Calculated properties

Calculations on ClHIrSc in Cmcm with r²SCAN+rVV10 yield a formation energy per atom of -0.94 eV atom⁻¹.

Calculations on In2O12P3Sb in P6_3 with r2SCAN meta-GGA yield a formation energy per atom of -2.18 eV atom⁻¹.

With r2SCAN meta-GGA, we obtain for Ge3Y4 in I-43d a formation energy per atom of -1.01 eV atom⁻¹.

With r2SCAN meta-GGA, we obtain for GaSnTa6 in Pm-3 a formation energy per atom of -0.09 eV atom⁻¹.